First-principles data

r2SCAN gives hexagonal Zr5Sn4 in P6_3/mcm, no. 193 an rms vibrational amplitude of zirconium along a single axis at T = 0 K of 0.037 Å and an rms vibrational amplitude of tin along a single axis at T = 0 K of 0.035 Å.